InAl4N5(100) slab (I-4), 3.5 Å thin film by r2SCAN+SOC -> electron affinity χ 5.16 eV
KF (Pm-3m), (110) surface, 9.0 Å film by HSE06 -> electron affinity χ 0.57 eV
CdSbI (P21/m), atomically thin sheet, thickness of 2 layers by HSE06+D3(BJ) -> electron affinity χ 4.73 eV
Ba2CaAg2S4(010) slab (C2/m), 4.0 Å thin film by HSE12 -> electron affinity χ 1.66 eV